First-principles data

Within DFT-r2SCAN, Al2Co (No. 225) is found to have a calculated density of 4.24 g/cm^3, a formation energy with respect to competing phases of 251 meV/atom, an energy of cohesion of 4.16 eV atom⁻¹ and a DOS at the Fermi level of 0.63 per eV per atom. BaGa4C5 (P-42m) was studied in r2SCAN+rVV10, where its calculated density equals 4.46 g/cm^3, its formation energy with respect to competing phases equals 920 meV/atom, its energy of cohesion equals 4.63 eV atom⁻¹ and its DOS at the Fermi level equals 0.43 per eV per atom. Within DFT-r2SCAN, Ga2Co (No. 123) is found to have a calculated density of 7.85 g/cm^3, an energy of cohesion of 3.63 eV atom⁻¹ and a DOS at the Fermi level of 0.324 per eV per atom. Mn3MoAs3 (No. 12) was studied in r2SCAN+rVV10, where its calculated density equals 7.07 g/cm^3, its formation energy with respect to competing phases equals 37 meV/atom, its energy of cohesion equals 4.01 eV atom⁻¹ and its DOS at the Fermi level equals 0.38 per eV per atom.